Compound & Symmetry & Case & Theory & Calculated band gap [eV] \\
\hline
WMoO6 & P4/n & +2.4% biaxial strain in the (001) plane & HSE06@PBE & 1.81 \\
HfZrSnS$_{6}$ & - & free-standing 2D crystal, under an in-plane biaxial strain of -1.2% & HSE06 & 1.53 \\